Calculated properties

PBE+D3(BJ) predicts that an isolated sheet of ordered In₀.₅Ga₀.₅Se (No. 156) (4 layers) has a mean nearest-neighbour distance of 2.572 Å, a vertical height h between the lowest and highest atoms of 29.57 Å and a mean spacing of neighbouring layers of 8.110 Å.
PBEsol+D3(BJ) gives a sheet of Al2SeS (P3m1) (1 layer) an E_vac − E_CBM of 4.05 eV.